First-principles data

1. wurtzite ZnO (P63mc), Cu on Zn's site next to N on O's site, charge 0, spin 1, about C1 symmetry, nucleus: O with 4 Zn at 1.96 to 1.99 Å, 3.72 Å from the atom with the most spin: HSE06 isotropic ¹⁷O hyperfine coupling a -3.05 MHz, axial ¹⁷O hyperfine coupling b (A∥ = a + 2b) -2.71 MHz, quadrupole coupling eQVzz/h of ¹⁷O -0.66 MHz, field-gradient asymmetry η 0.33, net spin on the atom (in its Voronoi cell) 0.028 electrons, net s spin on the atom (in its PAW sphere) 0.001 electrons
2. w-aluminium nitride, O–H complex (O_N–H_i), charge +1, spin 1/2, about Cs symmetry, nucleus: O with 4 Al at 1.93 to 1.98 Å, part of the defect, 2.32 Å from the atom with the most spin: r²SCAN on HSE06 geometries (remark: this charge is never the stable one; in a test radical the isotropic part was over 25% off the all-electron value) isotropic ¹⁷O hyperfine coupling a -17.3 MHz, axial ¹⁷O hyperfine coupling b (A∥ = a + 2b) -4.47 MHz
3. α-aluminum(III) oxide (#167), In substitutional on Al (In_Al), charge -1, spin 1/2, about C3 symmetry, nucleus: O with 3 Al at 1.82 to 1.93 Å and 1 In at 2.34 Å, 2.34 Å from the atom with the most spin, mean of 3 alike: r²SCAN on HSE06 geometries (remark: this charge is never the stable one; in a test radical the isotropic part was over 25% off the all-electron value) isotropic ¹⁷O hyperfine coupling a -33.2 MHz, axial ¹⁷O hyperfine coupling b (A∥ = a + 2b) -3.13 MHz
4. low quartz (silicon(IV) oxide), C–Ge complex (C_Si–Ge_Si), charge -1, spin 1/2, about C1 symmetry, nucleus: O with 1 C at 1.32 Å and 1 Ge at 2.00 Å, 2.0 Å from the atom with the most spin: r²SCAN on HSE06 geometries (remark: this charge is never the stable one; in a test radical the isotropic part was over 25% off the all-electron value) isotropic ¹⁷O hyperfine coupling a -145 MHz, axial ¹⁷O hyperfine coupling b (A∥ = a + 2b) -33.3 MHz